DFT results

Crystal & Symmetry & Method & Remark & Magnetic moment [μB per atom] \\
\hline
YNiO(PO4) & #2 & r2SCAN+U+rVV10 & - & 0.00 \\
ZnRuF7 & #19 & r2SCAN+rVV10 & - & 0.00 \\
YCuO3 & #62 & SCAN & - & 0.00 \\
ZrSnSiO6 & #12 & DFT-r2SCAN & - & 0.00 \\
SrIrO4 & #13 & DFT-r2SCAN & - & 0.00 \\
NdCu2O4 & C2/c & DFT-r2SCAN & 4f moments left out & 0.00 \\
CuAlS2 (copper aluminium disulphide) & #21 & DFT-r2SCAN & - & 0.00 \\
Ba3Sn3N4 & #14 & DFT-r2SCAN & - & 0.00 \\
FeGe2 (iron digermanide) & #123 & DFT-PBEsol & the magnetic order is undecided & 0.05 \\
AgSc2O2(PO4) & #33 & r2SCAN+rVV10 & - & 0.00 \\
AlRuO3 & P21212 & DFT-r2SCAN & - & 0.00 \\
LiHg4SbTe3 & P-43m & r2SCAN+rVV10 & - & 0.00 \\
V3CrNi8 & #69 & DFT-PBEsol & - & 0.00 \\
MnPO4 (manganese(III) orthophosphate) & #15 & r2SCAN+U & - & 0.67 \\
CuMgMnPtSe4 & #164 & r2SCAN+rVV10 & - & 0.01 \\
NiPd2O5 & #2 & r2SCAN+U+rVV10 & - & 0.00 \\
Na2Zr2As2O & #139 & DFT-r2SCAN & - & 0.00 \\
ScMoO4F & #129 & DFT-HSE06 & - & 0.00 \\
NbCo2Pt & #139 & DFT-r2SCAN & - & 0.00 \\
half-Heusler TiIrAs & - & DFT-r2SCAN & - & 0.00 \\
YZn4Ge2 & C2/m & DFT-r2SCAN & - & 0.00 \\
Cu2O(O2) & #15 & r2SCAN+U & - & 0.00 \\
CuAsF5 & #2 & r2SCAN+rVV10 & - & 0.00 \\
SrY2ZnO5 & #130 & r2SCAN+rVV10 & - & 0.00 \\